Calculated properties

1. vapor-phase conversion of SiH$_{3}$N(CH$_{3}$)$_{2}$ and Ga(CH$_{3}$)$_{3}$ into SiH$_{2}$(CH$_{3}$)(N(CH$_{3}$)$_{2}$) and GaH(CH$_{3}$)$_{2}$ via exchange of ligands: transition-state theory with Eckart tunneling on r2SCAN-D4//ωB97X-D3(BJ) (remark: not checked against measurements) log10 of the rate constant in cm³ molecule⁻¹ s⁻¹ (100 °C, high-pressure limit) -25.2, log10 of the rate constant in cm³ molecule⁻¹ s⁻¹ (200 °C, high-pressure limit) -23.2, log10 of the rate constant in cm³ molecule⁻¹ s⁻¹ (300 °C, high-pressure limit) -21.9, log10 of the rate constant in cm³ molecule⁻¹ s⁻¹ (400 °C, high-pressure limit) -21.0
2. gas-phase oxidative addition CuCp + CH3OH → CuH(CH3O)Cp: transition-state theory with Eckart tunneling on PW6B95-D3(BJ)//ωB97X-D3(BJ) (remark: the same calculation in ωB97M-V missed its lab check on rates; may be far slower at low pressure) log10 of the rate constant in cm³ molecule⁻¹ s⁻¹ (100 °C, high-pressure limit) -25.5, log10 of the rate constant in cm³ molecule⁻¹ s⁻¹ (200 °C, high-pressure limit) -23.0, log10 of the rate constant in cm³ molecule⁻¹ s⁻¹ (300 °C, high-pressure limit) -21.3, log10 of the rate constant in cm³ molecule⁻¹ s⁻¹ (400 °C, high-pressure limit) -20.1
3. vapor-phase abstraction reaction of B(CH$_{3}$)$_{3}$ with chlorine atoms producing B(CH$_{2}$)(CH$_{3}$)$_{2}$ and HCl: transition-state theory with Eckart tunneling on r2SCAN-D4//ωB97X-D3(BJ) (remark: a lower saddle may exist; overstated, as the saddle lies below the reactants) log10 of the rate constant in cm³ molecule⁻¹ s⁻¹ (100 °C, high-pressure limit) -9.3, log10 of the rate constant in cm³ molecule⁻¹ s⁻¹ (200 °C, high-pressure limit) -9.3, log10 of the rate constant in cm³ molecule⁻¹ s⁻¹ (300 °C, high-pressure limit) -9.2, log10 of the rate constant in cm³ molecule⁻¹ s⁻¹ (400 °C, high-pressure limit) -9.2
4. gas-phase abstraction Ni(Me-amd)2 + OH → Ni(CH3NC(CH2)NCH3)(Me-amd) + H2O, Me-amd: N,N'-dimethylacetamidinate: transition-state theory with Eckart tunneling on ωB97M-V//ωB97X-D3(BJ) (remark: not checked against measurements; overstated, as the saddle lies below the reactants) log10 of the rate constant in cm³ molecule⁻¹ s⁻¹ (100 °C, high-pressure limit) -9.3, log10 of the rate constant in cm³ molecule⁻¹ s⁻¹ (200 °C, high-pressure limit) -9.3, log10 of the rate constant in cm³ molecule⁻¹ s⁻¹ (300 °C, high-pressure limit) -9.6, log10 of the rate constant in cm³ molecule⁻¹ s⁻¹ (400 °C, high-pressure limit) -10.1
5. bimolecular gas-phase exchange B(CH$_{2}$CH$_{3}$)$_{2}$(CH$_{3}$) + Zn(C$_{2}$H$_{5}$)$_{2}$ → B(CH$_{2}$CH$_{3}$)$_{3}$ + Zn(C$_{2}$H$_{5}$)(CH$_{3}$): transition-state theory with Eckart tunneling on ωB97M-V//ωB97X-D3(BJ) (remark: not checked against measurements) log10 of the rate constant in cm³ molecule⁻¹ s⁻¹ (100 °C, high-pressure limit) -19.4, log10 of the rate constant in cm³ molecule⁻¹ s⁻¹ (200 °C, high-pressure limit) -18.8, log10 of the rate constant in cm³ molecule⁻¹ s⁻¹ (300 °C, high-pressure limit) -18.4, log10 of the rate constant in cm³ molecule⁻¹ s⁻¹ (400 °C, high-pressure limit) -18.1
6. Sn(N(CH$_{3}$)$_{2}$)4(g) + N$_{2}$H$_{4}$(g) → Sn(N(CH$_{3}$)$_{2}$)3(NH$_{2}$NH)(g) + HN(CH$_{3}$)$_{2}$(g): transition-state theory with Eckart tunneling on PW6B95-D3(BJ)//ωB97X-D3(BJ) (remark: the same calculation in ωB97M-V missed its lab check on rates) log10 of the rate constant in cm³ molecule⁻¹ s⁻¹ (100 °C, high-pressure limit) -19.7, log10 of the rate constant in cm³ molecule⁻¹ s⁻¹ (200 °C, high-pressure limit) -18.7, log10 of the rate constant in cm³ molecule⁻¹ s⁻¹ (300 °C, high-pressure limit) -17.9, log10 of the rate constant in cm³ molecule⁻¹ s⁻¹ (400 °C, high-pressure limit) -17.3
7. insertion reaction RuCl2(CO)3 + SiCl2 → Ru(SiCl3)Cl(CO)3 in the gas phase: transition-state theory with Eckart tunneling on PW6B95-D3(BJ)//ωB97X-D3(BJ) (ωB97X-V for some structures) (remark: the same calculation in ωB97M-V missed its lab check on rates; in ωB97M-V at 300 °C it's limited by collisions, so only an upper bound; overstated, as the saddle lies below the reactants; may be far slower at low pressure) log10 of the rate constant in cm³ molecule⁻¹ s⁻¹ (100 °C, high-pressure limit) -9.6, log10 of the rate constant in cm³ molecule⁻¹ s⁻¹ (200 °C, high-pressure limit) -9.5, log10 of the rate constant in cm³ molecule⁻¹ s⁻¹ (300 °C, high-pressure limit) -9.5, log10 of the rate constant in cm³ molecule⁻¹ s⁻¹ (400 °C, high-pressure limit) -9.5
8. the gas-phase oxidative addition Ru(CO)3 + GeH4 → RuH(GeH3)(CO)3: transition-state theory with Eckart tunneling on ωB97M-V//ωB97X-D3(BJ) (remark: this method missed its lab check on rates; in ωB97M-V at 300 °C it's limited by collisions, so only an upper bound; overstated, as the saddle lies below the reactants; may be far slower at low pressure) log10 of the rate constant in cm³ molecule⁻¹ s⁻¹ (100 °C, high-pressure limit) -9.5, log10 of the rate constant in cm³ molecule⁻¹ s⁻¹ (200 °C, high-pressure limit) -9.5, log10 of the rate constant in cm³ molecule⁻¹ s⁻¹ (300 °C, high-pressure limit) -9.4, log10 of the rate constant in cm³ molecule⁻¹ s⁻¹ (400 °C, high-pressure limit) -9.4
9. protolytic elimination of HF from RuO(NH$_{2}$)F$_{3}$ + NH$_{3}$ to form RuO(NH$_{2}$)$_{2}$F$_{2}$ in the gas phase: transition-state theory with Eckart tunneling on ωB97M-V//ωB97X-D3(BJ) (remark: this method missed its lab check on rates; overstated, as the saddle lies below the reactants) log10 of the rate constant in cm³ molecule⁻¹ s⁻¹ (100 °C, high-pressure limit) -11.8, log10 of the rate constant in cm³ molecule⁻¹ s⁻¹ (200 °C, high-pressure limit) -12.3, log10 of the rate constant in cm³ molecule⁻¹ s⁻¹ (300 °C, high-pressure limit) -12.6, log10 of the rate constant in cm³ molecule⁻¹ s⁻¹ (400 °C, high-pressure limit) -12.7
10. gas-phase ethyl-for-hydrogen exchange CpRu(CO)2(C2H5) + SiH(CH$_{3}$)$_{3}$ → CpRu(CO)2H + Si(CH$_{2}$CH$_{3}$)(CH$_{3}$)$_{3}$: transition-state theory with Eckart tunneling on r2SCAN-D4//ωB97X-D3(BJ) (remark: not checked against measurements; part of the path wasn't followed, so the barrier may be higher) log10 of the rate constant in cm³ molecule⁻¹ s⁻¹ (100 °C, high-pressure limit) -41.1, log10 of the rate constant in cm³ molecule⁻¹ s⁻¹ (200 °C, high-pressure limit) -35.7, log10 of the rate constant in cm³ molecule⁻¹ s⁻¹ (300 °C, high-pressure limit) -32.2, log10 of the rate constant in cm³ molecule⁻¹ s⁻¹ (400 °C, high-pressure limit) -29.7
11. protolytic elimination of HF from SiF$_{4}$ + HBr to form SiBrF$_{3}$ in the gas phase: transition-state theory with Eckart tunneling on CCSD(T)//ωB97X-D3(BJ) (remark: the same calculation in ωB97M-V missed its lab check on rates; its basis overbinds saddles with such heavy atoms, so the barrier is probably too low) log10 of the rate constant in cm³ molecule⁻¹ s⁻¹ (100 °C, high-pressure limit) -37.5, log10 of the rate constant in cm³ molecule⁻¹ s⁻¹ (200 °C, high-pressure limit) -32.2, log10 of the rate constant in cm³ molecule⁻¹ s⁻¹ (300 °C, high-pressure limit) -28.7, log10 of the rate constant in cm³ molecule⁻¹ s⁻¹ (400 °C, high-pressure limit) -26.2
12. gas-phase oxidative addition Ru(cod)(CO)2 + SiH2Cl2 → Ru(SiH2Cl)(cod)Cl(CO)2, cod: 1,5-cyclooctadiene: transition-state theory with Eckart tunneling on ωB97M-V//ωB97X-D3(BJ) (remark: this method missed its lab check on rates; overstated, as the saddle lies below the reactants; may be far slower at low pressure) log10 of the rate constant in cm³ molecule⁻¹ s⁻¹ (100 °C, high-pressure limit) -14.1, log10 of the rate constant in cm³ molecule⁻¹ s⁻¹ (200 °C, high-pressure limit) -14.6, log10 of the rate constant in cm³ molecule⁻¹ s⁻¹ (300 °C, high-pressure limit) -14.9, log10 of the rate constant in cm³ molecule⁻¹ s⁻¹ (400 °C, high-pressure limit) -15.0